When scission of surface-bound Al(CH₃)₂ into surface-bound Al(CH₃) and CH₃ on the Al/Ru termination of RuAl(110) is calculated with harmonic transition-state theory on rev-vdW-DF2 (remark: this method missed its lab check on barriers; no saddle, as the path falls straight to the products), the lg(k_fwd/s⁻¹) at 200 °C is 12.2, the lg(k_fwd/s⁻¹) at 300 °C is 12.2, the lg(k_fwd/s⁻¹) at 400 °C is 12.2 and the log10 of the reverse rate constant in s⁻¹ at 300 °C, per site at unit coverages is 10.2.

We ran LAK on r2SCAN geometries on an In atom (bonded to 6 O at 2.12 to 2.53 Å) in non-crystalline In-Zn oxide of metal composition In:Zn = 2:1 (sample 6, generated by quenching, no defect introduced) (remark: such values missed their lab check, which had only other elements; a learned potential made the glass) and found that its ¹¹⁵In NMR quadrupolar coupling parameter C_Q is 200 MHz.